At the r²SCAN with half a core hole level, the O atom (of those within 4 Å) whose 1s level changes most at an O vacancy (charge +2) in amorphous InGaZnO4 with a low mass density of 5.53 g cm⁻³ (remark: such values missed their lab check; a learned potential made the glass; some sites include a lasting rearrangement of the glass) shows an average defect-induced shift in the oxygen K-edge absorption onset over 33 sites, each referenced to the same atom without the defect of -0.23 eV, an O K-edge absorption onset shift relative to the same atom without the defect, minimum over 33 sites of -1.17 eV, a maximum signed shift among 33 sites of the O K-edge NEXAFS onset from that of the same atom in the defect-free cell of 0.80 eV, a spread (1 s.d.) of the X-ray absorption onset shift at the oxygen K edge among 33 sites of 0.50 eV, a shift in the O K-edge absorption threshold from that of the same atom with no defect, average of the 3 sites with bonds to 1 gallium and 3 zinc atoms of -0.02 eV and a shift in the O K-edge absorption threshold from that of the same atom with no defect, average of the 5 sites with bonds to 2 indium and 1 gallium atoms of -0.36 eV.
At the LAK with a full core hole on r²SCAN geometries level, an O atom (neighbours Ga at 1.83 Å (which has 4 O), Zn at 1.92 Å (3 O), Zn at 1.92 Å (4 O); 2.86 Å from the defect) at an O vacancy (charge 0; the missing O was bonded to 1 Ga and 2 Zn; nearest metals Ga at 1.5 Å, Zn at 1.6 Å, Zn at 1.7 Å, Zn at 3.5 Å and Zn at 3.6 Å) in amorphous Ga-Zn oxide (Ga:Zn = 1:1) (remark: such values missed their lab check; a learned potential made the glass) shows an O K-edge NEXAFS onset shift referenced to the same atom without the defect of -0.19 eV and an O K-edge XAS spectral centroid relative to that of the same atom in the absence of the defect of 0.02 eV.